Ir3Co on amorphous ZrO2 / r²SCAN (remark: a learned potential made the glass; this method failed a lab check: effective work function on HfO₂) / effective workfunction Φ_eff 4.839 eV
largely disordered NiTa on amorphous HfO2 with 2 O/nm² between them / r²SCAN (remark: a learned potential made the glass; this method failed its lab check) / effective workfunction Φ_eff 4.119 eV
a-Al2O3 with a Bi3Co overlayer / r²SCAN (remark: a learned potential made the glass; this method failed a lab check: effective work function on HfO₂) / effective workfunction Φ_eff 4.309 eV
HfRu on amorphous ZrO2 / r²SCAN (remark: a learned potential made the glass; this method failed a lab check: effective work function on HfO₂) / effective workfunction Φ_eff 3.870 eV
a-HfO2 with a TlV overlayer / r²SCAN (remark: a learned potential made the glass; this method failed a lab check: effective work function on HfO₂) / effective workfunction Φ_eff 3.920 eV
a-HfO2 with a crystalline Ir overlayer, interfacial oxygen 7 nm⁻² / r²SCAN (remark: a learned potential made the glass; this method failed its lab check) / effective workfunction Φ_eff 6.111 eV
a-ZrO2 with a crystalline W3Ni overlayer, interfacial oxygen 7 nm⁻² / r²SCAN (remark: a learned potential made the glass; this method failed its lab check) / effective workfunction Φ_eff 4.549 eV
a-Al2O3 with a crystalline Ru overlayer, interfacial oxygen 2 nm⁻² / r²SCAN (remark: a learned potential made the glass; this method failed its lab check) / effective workfunction Φ_eff 5.049 eV
a-Al2O3 with a Ni3Zr overlayer / r²SCAN (remark: a learned potential made the glass; this method failed a lab check: effective work function on HfO₂) / effective workfunction Φ_eff 4.096 eV
a-ZrO2 with a VSi3 overlayer / r²SCAN (remark: a learned potential made the glass; this method failed a lab check: effective work function on HfO₂) / effective workfunction Φ_eff 3.951 eV
a-HfO2 with a crystalline Nb3TaC4 overlayer, interfacial oxygen 4.5 nm⁻² / r²SCAN (remark: a learned potential made the glass; this method failed its lab check) / effective workfunction Φ_eff 3.905 eV
a-HfO2 with a Rh3Sn overlayer / r²SCAN (remark: a learned potential made the glass; this method failed a lab check: effective work function on HfO₂) / effective workfunction Φ_eff 4.455 eV
Bi3Ta on amorphous HfSiO4 / r²SCAN (remark: a learned potential made the glass; this method failed a lab check: effective work function on HfO₂) / effective workfunction Φ_eff 4.464 eV
a-HfO2 with a crystalline NbTaN2 overlayer, interfacial oxygen 7 nm⁻² / r²SCAN (remark: a learned potential made the glass; this method failed its lab check) / effective workfunction Φ_eff 5.128 eV
CaZr on amorphous SiO2 / r²SCAN (remark: a learned potential made the glass) / effective workfunction Φ_eff 3.141 eV / Φm of the separated electrode 2.676 eV / unrelaxed work of separation 3.025 J/m2
a-HfO2 with a Tl3Ir overlayer / r²SCAN (remark: a learned potential made the glass; this method failed a lab check: effective work function on HfO₂) / effective workfunction Φ_eff 3.856 eV
a-SiO2 with an AlCo overlayer / r²SCAN (remark: a learned potential made the glass) / effective workfunction Φ_eff 4.093 eV / Φm of the separated electrode 4.194 eV / unrelaxed work of separation 0.539 J/m2
a-SiO2 with an In3Al overlayer / r²SCAN (remark: a learned potential made the glass) / effective workfunction Φ_eff 3.943 eV / Φm of the separated electrode 4.030 eV / unrelaxed work of separation 0.073 J/m2
a-HfO2 with an Y3Cr overlayer / r²SCAN (remark: a learned potential made the glass; this method failed a lab check: effective work function on HfO₂) / effective workfunction Φ_eff 3.295 eV
a-Al2O3 with a largely disordered Mg overlayer, interfacial oxygen 2 nm⁻² / r²SCAN (remark: a learned potential made the glass; this method failed its lab check) / effective workfunction Φ_eff 3.079 eV
a-HfSiO4 with a crystalline W3Nb overlayer, interfacial oxygen 2 nm⁻² / r²SCAN (remark: a learned potential made the glass; this method failed its lab check) / effective workfunction Φ_eff 4.378 eV
a-Al2O3 with a crystalline NbZrN2 overlayer / r²SCAN (remark: a learned potential made the glass; this method failed its lab check) / effective workfunction Φ_eff 3.213 eV
a-SiO2 with a FeOs overlayer / r²SCAN (remark: a learned potential made the glass) / effective workfunction Φ_eff 4.589 eV / Φm of the separated electrode 4.845 eV / unrelaxed work of separation 0.815 J/m2
a-HfO2 with a crystalline Ni3V overlayer / r²SCAN (remark: a learned potential made the glass; this method failed its lab check) / effective workfunction Φ_eff 4.390 eV
a-Al2O3 with a largely disordered CaNi overlayer, interfacial oxygen 7 nm⁻² / r²SCAN (remark: a learned potential made the glass; this method failed its lab check) / effective workfunction Φ_eff 2.886 eV
crystalline NbC on amorphous HfSiO4 with 7 O/nm² between them / r²SCAN (remark: a learned potential made the glass; this method failed its lab check) / effective workfunction Φ_eff 4.434 eV
a-HfO2 with a largely disordered CuZr overlayer, interfacial oxygen 7 nm⁻² / r²SCAN (remark: a learned potential made the glass; this method failed its lab check) / effective workfunction Φ_eff 3.785 eV
a-ZrO2 with a largely disordered Y3Ti overlayer, interfacial oxygen 7 nm⁻² / r²SCAN (remark: a learned potential made the glass; this method failed its lab check) / effective workfunction Φ_eff 3.479 eV
crystalline Nb3AlN4 on amorphous ZrO2 with 7 O/nm² between them / r²SCAN (remark: a learned potential made the glass; this method failed its lab check) / effective workfunction Φ_eff 4.841 eV
a-HfSiO4 with a largely disordered CdNi overlayer, interfacial oxygen 7 nm⁻² / r²SCAN (remark: a learned potential made the glass; this method failed its lab check) / effective workfunction Φ_eff 5.034 eV
crystalline RhRu on amorphous Al2O3 with 4.5 O/nm² between them / r²SCAN (remark: a learned potential made the glass; this method failed its lab check) / effective workfunction Φ_eff 5.678 eV
a-HfSiO4 with a TaV overlayer / r²SCAN (remark: a learned potential made the glass; this method failed a lab check: effective work function on HfO₂) / effective workfunction Φ_eff 4.219 eV